DFT results

TaIrTe4, sheet, +1% biaxial strain in its plane by DFT (PBEsol) → ionization energy 4.45 eV
HfZrSn4S12, 2D form, uniaxial Δa/a_0 = +4% at fixed transverse dimensions, with a the shortest lattice vector by PBE0@PBE → ionization energy 7.86 eV
WCrO6, 2D form, with the lattice vectors of WMoO6 by DFT (PBEsol) (remark: doubtful) → ionization energy 8.88 eV
ScAsSe2Te, 2D form by r2SCAN+D3(BJ) (remark: doubtful) → ionization energy 4.67 eV
HfSeTe, 2D form by DFT (r2SCAN) → ionization energy 5.04 eV
antimony(III) telluride (Sb2Te3), 2D form by DFT-LDA → ionization energy 4.99 eV
PbSe, sheet, -1.2% biaxial strain in its plane by optB88-vdW → ionization energy 4.61 eV
BiVBr6, sheet by WC → ionization energy 5.81 eV